Simulation summary

At the DFT (r2SCAN) level, K3MoO4(OH) in Cc shows a net magnetization of 0.00 μB per atom.
According to r2SCAN+D4, ThNBr (thorium nitride bromide) in No. 129 has a volumetric mass density of 8.41 g cm⁻³ and a ΔE vs. competing phases of -335 meV per atom.
At the DFT-PBE level, La5Si3 in I4/mcm shows an E_form of -0.60 eV/atom.
At the DFT (r2SCAN) level, Co2ZnGa intermetallic in No. 139 shows a volume of 11.7 Å3/atom.
At the r2SCAN+D4 level, orthorhombic germanium monosulfide (orbitals: Ge S) shows a calculated band gap Eg of an isolated single layer of 2.00 eV.
At the r2SCAN, against HSE06's band edges level, lead-site thallium (Tl(Pb)) in lead platinum titanium oxide (Pb4PtTi3O12) in No. 107 shows a position of the defect's donor level below E_CBM of 2.03 eV, an energy of the defect's acceptor level (E_VBM = 0) of 0.98 eV and a deepest defect transition level, from the nearer of the VBM and CBM of 0.98 eV.
According to VASP (PBEsol with hybrid band edges), MoS2 with 15% WS2, doped with 10^19.7 cm⁻³ P, grown at 650 °C with anion share 0.7 has a log10 p (cm^-3) of 16.88, a log10 of the compensating charge density in e/cm³ of 18.8, a decimal logarithm of the solubility in atoms per cubic centimetre of 16.81 and a supersaturation Δμ of 0.810 eV.
At the DFT (r2SCAN) level, BaSrTi2O6 (BST50) in No. 160 shows a volumetric mass density of 5.54 g cm⁻³, a ΔE vs. competing phases of 9 meV per atom and an energy of cohesion of 6.45 eV/atom.
At the r2SCAN+rVV10 level, beryllium gallium aluminum iodide (Be3Ga7AlI16) in No. 1 shows a volumetric mass density of 4.47 g cm⁻³, a ΔE vs. competing phases of 54 meV per atom and an energy of cohesion of 2.68 eV/atom.
According to DFT (r2SCAN), LiSiBO4 in No. 7 has a volumetric mass density of 2.78 g cm⁻³ and an energy of cohesion of 6.12 eV/atom.
According to DFT-PBE, Ba2PtAu intermetallic in No. 38 has a net magnetization of 0.00 μB per atom.
According to r2SCAN+rVV10, rubidium zirconium nitride (RbZr4N5) in No. 166 has a volume of 13.6 Å3/atom.
At the r2SCAN+rVV10 level, rhodium mercury boride (Rh4Hg2B3) in No. 38 shows a net magnetization of 0.00 μB per atom.
According to VASP (PBEsol with hybrid band edges), CuScO2, doped with 10^16 cm⁻³ Mg, grown at 700 °C with anion share 0 and copper share 0.5 has a log10 p (cm^-3) of 16.97, a log10 of the compensating charge density in e/cm³ of 16.1, a decimal logarithm of the solubility in atoms per cubic centimetre of 19.21 and a supersaturation Δμ of -0.909 eV.
According to hybrid DFT (HSE06), Tl(AsF6)F2 in P1 has a calculated bandgap of 3.96 eV.
At the DFT (r2SCAN) level, GdRu2GeC in No. 63 shows an E_form of -0.53 eV/atom.